We ran DFT (r2SCAN) on CsI2F (space group P4/mmm) and found that its electron effective mass is 0.35 m₀.